DFT results

| crystal | case | theory | remark | stable charge across the gap of Si0.75Ge0.25 [e] |
|---|---|---|---|---|
| B on Si's site near the interface of HfO2/SiO2 on Si0.75Ge0.25(001) strained to Si | 3.1 Å into the Si0.75Ge0.25 from interface 1, the upper (001) face of Si0.75Ge0.25 against SiO2 | r²SCAN | one site in one model; shallow levels aren't counted | -1 |
| a Si vacancy near the interface of SiO2 on Si0.75Ge0.25(001) strained to Si | 0.6 Å into the Si0.75Ge0.25 from interface 2, at a site bonded to 2 O + 2 Si | r²SCAN | one site in one model; shallow levels aren't counted; includes a wider rearrangement of the stack | 0.00 |